organosilicate glass (SiCOH) with CH3/Si = 1/3 (Si30C10O55H30 model), reaction Si-CH3 + HCl → Si-Cl + CH4 of one molecule with one Si-CH3 bond, one reaction site chosen for a low transition state (1.84 Å bond, attacked Si with 3 O and 1 C nearest neighbors, leaving C with 3 H and 1 Si at 111°, 111° and 111° to the bond), evaluated in the pre-reaction complex | r2SCAN+rVV10 (remark: the glass is a bond-switching model) | Bader effective charge of the Si being attacked 3.16 e | net Bader charge on the departing C -0.75 e | Bader charge on the Cl atom of the molecule -0.40 e | net atomic charge of the transferred H from Bader analysis 0.38 e
hexagonal Pd2Si (space group P-62m), point defect N(i), N absorbed from N2 gas into its preferred site, coordinated to 2 Si | r2SCAN+rVV10 on rescaled r2SCAN geometries (remark: not checked against measurements) | energy of solution ΔE_sol (ZPE not included) 1.87 eV | ZPE-corrected solution energy (ZPE from r2SCAN) 1.86 eV
gas-phase reaction CoCp(CO)(N2) → CoCp(N2) + CO | r2SCAN-D4//PBE0-D3(BJ) (remark: this method missed its lab check; a ground state's spin is unsure) | BDE_298 173.4 kJ mol⁻¹
diamond cubic Si (space group Fd-3m), Sb(Si)–C(i) center, charge 0, spin 1/2, about Cs symmetry, nucleus: C with 3 Si at 1.77 to 1.80 Å, part of the defect, 1.77 Å from the atom with the most spin | PBEsol on HSE06 geometries (remark: rough, as it's sensitive to the k-mesh) | isotropic HFCC for ¹³C 0.36 MHz | axial component b of the carbon-13 hyperfine tensor (A∥ = a + 2b) 0.95 MHz